Computed values

Hf2SnS4Se2 (P-3m1) by r2SCAN+D3(BJ)-ATM -> mean atomic volume 23.9 A^3/atom
SnPbSeS (Pmm2), +2% isotropic strain within the (100) plane by AM05 -> mean atomic volume 27.2 A^3/atom
phosphorus trichloride (P63) by PBEsol+D3(BJ) -> mean atomic volume 25.8 A^3/atom
Ga6Co3Ru2Fe (C2/m) by HSE -> mean atomic volume 12.2 A^3/atom
Al2Cd3La (P6/mmm) by GAM -> mean atomic volume 23.0 A^3/atom
MgAg2Cu (I4/mmm), +2.4% biaxial strain in the (110) plane by HSE12s -> mean atomic volume 17.1 A^3/atom
ordered Ca2Mg0.5Zn0.5O3 (C2/m) by rigid-ion Morse (force field) -> mean atomic volume 12.1 A^3/atom
As3P (P-3m1) by rVV10 -> mean atomic volume 24.8 A^3/atom